crystal	system	theory	remark	net Mo gain per ALD cycle at a substrate temperature of 100 °C [atoms/nm²]
thermal ALD of Mo on Mo(110) from MoOF4, then N2H4	doses: 10 Pa for 2 s then 100 Pa for 10 s, with 5 s purges	a mean-field microkinetic model on RPBE//rev-vdW-DF2 (worse than guessing on published processes)	this model missed its lab check; saturation is unsure, as dense layers rebuild the surface; no growth of Mo, with solid MoN favoured; that may be false, as this functional puts deposition too far uphill	0.00